## 22.4 O/nm² adsorbed on the initially bare 4H-SiC (11-20) surface, removal of one surface atom as SiO(g), 1.07 nm² supercell
HSE06//r2SCAN+rVV10 results
remark: not checked against measurements; a lower structure may exist; a rebuilt layer, which a real surface needn't reach; an upper bound
lowest removal energy found among the sites, with any ligands supplied by the surface: 6.63 eV

## partially Cl-substituted Ge(110):H (one H per top Ge atom, 2.2 H nm⁻² exchanged for Cl), removal of one surface atom as GeCl(g), 1.36 nm² supercell
RPBE//r2SCAN+rVV10 results
remark: not checked against measurements; an upper bound
lowest removal energy found among the sites, with any ligands supplied by the surface: 3.02 eV

## initially bare Si(111), with adatoms and rest atoms (2×2), after adsorbing 5.9 HCl per nm², removal of one surface atom as SiCl2(g), 1.53 nm² cell
rev-vdW-DF2//r2SCAN+rVV10 results
remark: not checked against measurements; a rebuilt layer, which a real surface needn't reach; an upper bound
lowest removal energy found among the sites, with any ligands supplied by the surface: 1.75 eV